Ba3P4 [Fdd2, no. 43] by HSE06 => calculated band gap 1.09 eV
KNaS2O7 [C2, no. 5] by HSE06 => calculated least direct gap 7.15 eV, density 2.08 g/cm³, energy above competing phases 16 meV/atom
Hf5V2O13 [C2/m] by PBE => formation energy -3.06 eV per atom
Au4In3Sn5 [P-43m, no. 215] by r2SCAN => volume 24.7 Å³ per atom
KSnSb [P6_3mc, no. 186] by r2SCAN => density 4.21 g/cm³, energy above competing phases -43 meV/atom, cohesive energy 2.66 eV/atom
KAgAuP3 [Cc] by r²SCAN+rVV10 => bulk modulus 57 GPa
lutetium oxide fluoride [Pca2_1, no. 29] by HSE06 => calculated band gap 6.29 eV
Co3O2(BO3) [P2/m, no. 10] by r²SCAN+U => formation energy -1.65 eV per atom
LiAs2O3Cl [P6mm, no. 183] by r²SCAN+rVV10 => density 3.57 g/cm³, energy above competing phases 38 meV/atom, cohesive energy 4.01 eV/atom
NaScSe2 [P-3m1, no. 164] by r2SCAN => volume 23.2 Å³ per atom
nickel(III) phosphate [C2/c, no. 15] by r²SCAN+rVV10 (remark: the magnetic order is undecided) => net magnetic moment 0.17 μB per atom
platinum triiodide [C2/c, no. 15] by r²SCAN+rVV10 => volume 33.2 Å³ per atom
Cs2TiI2Br4 [I4/mmm, no. 139] by HSE06 => calculated least direct gap 2.16 eV
CdI2-type zirconium(IV) selenide by derived from diffusion Monte Carlo on cohesion (with LDA's fixed nodes, against r²SCAN) => lowering of the cohesive energy by diffusion Monte Carlo -0.12 eV per atom
Tl3Zn2F7 [R3m, no. 160] by HSE06 => calculated least direct gap 4.97 eV
Ta3Pd2Si3 [Cmcm] by PBE => net magnetic moment 0.00 μB per atom